Computed values

- α-quartz SiO2(10-10) surface with 7.6 vicinal Si-OH groups per nm², etch step (*O)3Si(OH) + HF(g) → (*O)2SiF(OH) + *OH (HF breaking the Si-O back bond), 1.31 nm² cell: HSE06-D3(BJ)//r²SCAN+rVV10 (remark: r2SCAN+rVV10 missed its lab check on barriers) Ea (from the adsorbed state) 2.08 eV, transition-state energy relative to the separated reactants 1.44 eV
- Ge(111) terminated with one F per outermost Ge atom, etch step Cl2(g) → Cl (on a further Ge) + Cl (on a further Ge), with the surface's Ge-Ge and Ge-Ge parted, and Ge-F formed (the first reaction of Cl2 near the Ge-Ge back bond of (*Ge)GeF3; once the site has reacted with 2 F2), 1.25 nm² cell: rev-vdW-DF2//r²SCAN+rVV10 (remark: r2SCAN+rVV10 missed its lab check on barriers; an adsorbed atom starts beneath the surface; another bond may react more easily) Ea from the adsorbed state 0.65 eV, transition-state energy relative to the separated reactants 0.48 eV, overall barrier height, max(Ej − Ei) for state j after state i 0.65 eV
- Si(100)-2×1 with the dangling bond of every dimer atom saturated by one H, etch step H2O2(g) → H2O (near the surface, with no covalent bond to it) + O (on the site's neighbour Si and a further Si), with the surface's Si-Si and P-Si parted (the first reaction of H2O2 near the Si-Si back bond of (*Si)2(*SiH)SiH; doped with P; P in place of a subsurface Si, two bonds from the site), 1.18 nm² cell: rev-vdW-DF2//r²SCAN+rVV10 (remark: r2SCAN+rVV10 missed its lab check on barriers; a state is metallic, and so sensitive to the k-mesh; another bond may react more easily; for very heavy doping, and the dopant's effect is uncertain by about 0.1 eV) Ea (from the adsorbed state) 0.14 eV, transition-state energy relative to the separated reactants -0.16 eV, reverse barrier 3.61 eV, Ea,overall (largest value of later-state energy minus earlier-state energy) 0.14 eV
- amorphous Si3N4 surface terminated with 4.3 NH2 and 4.3 NH per nm², etch step (*N)2(*NH)Si(NH2) + HF(g) + HF(g) → (*N)(*NH)SiF(NH2) + *NH + HF(g) (HF breaking the Si-N back bond (to *N), with a second HF as the proton's relay), at the Si that starts bonded to N at 1.71, N at 1.71, N at 1.81 and N at 1.85 Å, whose 1.81 Å bond breaks, 1.16 nm² cell: HSE06-D3(BJ)//r²SCAN+rVV10 (remark: r2SCAN+rVV10 missed its lab check on barriers; a higher saddle may lie on the way; a proton is already shared or passed in the adsorbed state; its edge-sharing tetrahedra may be unusually reactive; one patch of a glass that a learned potential made; one site of one small amorphous model; the surface is metastable, as it has a lower form) Ea (from the adsorbed state) 1.66 eV
- hydroxylated monoclinic HfO2(-111), with 2.3 terminal OH and 2.3 bridging OH per nm², reaction O-H* + InCp → O-In* + CpH (first ligand exchange), 1.31 nm² cell: HSE06-D3(BJ)//r²SCAN+rVV10 (remark: r2SCAN+rVV10 missed its lab check on barriers; other bonds change too) activation energy Ea measured from the adsorbed state 0.84 eV, transition-state energy relative to the separated reactants -0.10 eV, activation barrier for the reverse reaction, starting from the adsorbed products 0.56 eV, largest energy rise from any state to any later state along the reaction coordinate, including product desorption 0.95 eV
- bare GaP(110) surface, etch step NF3(g) → F (on 1 Ga) + NF2 (on 1 P) (NF3 breaking its N-F bond), 1.25 nm² cell: rev-vdW-DF2//r²SCAN+rVV10 (remark: not checked against measurements) Ea from the adsorbed state 0.10 eV, transition-state energy relative to the separated reactants -0.06 eV, reverse barrier 2.14 eV, overall barrier height, max(Ej − Ei) for state j after state i 0.10 eV